Hg2 Pb1 Se2 Te1 (Immm, No. 71) was studied in DFT-PBEsol, where its density of states within about 0.2 eV of the Fermi level equals 0.328 states/eV per atom.
Ge1 Si3 (R-3m, No. 166) was studied in revTPSS, where its density of states within about 0.2 eV of the Fermi level equals 0.442 states/eV per atom and its mean Fermi velocity equals 8.488 10⁵ m/s.
Within DFT-PBE, Pt1 S4 Ta1 (P2/m, No. 10) (at 2 gigapascals) is found to have a density of states within about 0.2 eV of the Fermi level of 0.560 states/eV per atom.
Within rVV10, Pd3Au2InSn2 (Pmm2) is found to have a density of states within about 0.2 eV of the Fermi level of 0.330 states/eV per atom.
CaCu5-type lanthanum pentanickel (-0.8% equibiaxial strain in (0001)) was studied in DFT-PBEsol, where its density of states within about 0.2 eV of the Fermi level equals 0.973 states/eV per atom, its spin polarisation near the Fermi level equals -29.55 %, its largest spin moment on one atom equals 0.359 μB, its energy relative to the unstrained cell equals 1.737 meV/atom and its mean in-plane stress, positive in tension equals -2.393 GPa.
rock-salt yttrium monoselenide (Fm-3m, No. 225) was studied in DFT-PBE, where its density of states within about 0.2 eV of the Fermi level equals 0.511 states/eV per atom and its mean Fermi velocity equals 8.322 10⁵ m/s.
Within DFT (r2SCAN), C2 Hf1 N3 Zr4 (I4/mmm, No. 139) is found to have a density of states within about 0.2 eV of the Fermi level of 0.248 states/eV per atom.
Al2 Co1 Nb1 (P4/mmm, No. 123) was studied in WC, where its density of states within about 0.2 eV of the Fermi level equals 0.770 states/eV per atom and its mean Fermi velocity equals 3.505 10⁵ m/s.
Within DFT-PBEsol, Cu1 Zr1 (Cm, No. 8) (+0.5% equibiaxial strain in (001)) is found to have a density of states within about 0.2 eV of the Fermi level of 0.986 states/eV per atom.
Ni1 Zr1 (P4/nmm, No. 129) (at 7.5 gigapascals) was studied in MS2, where its density of states within about 0.2 eV of the Fermi level equals 0.958 states/eV per atom.
Hf4Si3Ge (P2/m) was studied in DFT-PBEsol, where its density of states within about 0.2 eV of the Fermi level equals 0.456 states/eV per atom.
Within DFT (r2SCAN), PbSb (P6/mmm) is found to have a density of states within about 0.2 eV of the Fermi level of 0.547 states/eV per atom and a mean Fermi velocity of 13.39 10⁵ m/s.
Bi1 F1 Sn1 (P3m1, No. 156) was studied in DFT-PBE, where its density of states within about 0.2 eV of the Fermi level equals 0.533 states/eV per atom.
Within DFT-PBEsol, rock-salt silicon carbide is found to have a density of states within about 0.2 eV of the Fermi level of 0.146 states/eV per atom and an energy relative to the P63mc structure of 661.4 meV/atom.
Within PBE+D2, SbBP2 (P-3m1) is found to have a density of states within about 0.2 eV of the Fermi level of 0.279 states/eV per atom.
Within LAK, Re1 S3 Te1 Ti1 (P3m1, No. 156) is found to have a density of states within about 0.2 eV of the Fermi level of 0.648 states/eV per atom.
Within DFT-PBEsol, Ti4AlGeC2 (P-6m2) (+1.2% biaxial strain in the (0001) plane) is found to have a density of states within about 0.2 eV of the Fermi level of 0.390 states/eV per atom.
Within PBEsol+D3(BJ)-ATM, Ca1 O6 Sr1 Ta2 (P4/mmm, No. 123) (at 8 gigapascals) (remark: doubtful) is found to have a density of states within about 0.2 eV of the Fermi level of 0.224 states/eV per atom.
Within revTPSS, TlFeO3 (R-3c) (-3% biaxial strain in the (10-10) plane) is found to have a density of states within about 0.2 eV of the Fermi level of 0.447 states/eV per atom, a spin polarisation near the Fermi level of -44.88 % and a largest spin moment on one atom of 2.729 μB.
Bi1 Hg1 O2 (P4mm, No. 99) (at 2 gigapascals) was studied in DFT (r2SCAN), where its density of states within about 0.2 eV of the Fermi level equals 1.003 states/eV per atom and its mean Fermi velocity equals 1.611 10⁵ m/s.
GaAl3S4 (I-42m) (at 5 GPa) was studied in AM05, where its density of states within about 0.2 eV of the Fermi level equals 0.088 states/eV per atom.
Within DFT-PBEsol, C1 Ge9 (Cm, No. 8) ((010) in-plane biaxial strain of +3%, no out-of-plane cell relaxation) is found to have a density of states within about 0.2 eV of the Fermi level of 0.074 states/eV per atom and a mean in-plane stress, positive in tension of 5.165 GPa.
AuSbSSe (R3m) was studied in PBE+D3(BJ), where its density of states within about 0.2 eV of the Fermi level equals 0.695 states/eV per atom and its mean Fermi velocity equals 4.133 10⁵ m/s.
Within DFT (LDA), a two-dimensional crystal of Nb1 S6 W2 is found to have a density of states within about 0.2 eV of the Fermi level of 0.351 states/eV per atom.